the study of doping limits (r²SCAN, against HSE06's band edges) predicts that Mg3Ga6Al4Sn3P16 (P-43n) has a p-type doping limit above the valence-band top of 0.93 eV, a n-type doping limit below the conduction-band bottom of 0.82 eV and a lower doping limit of 0.82 eV.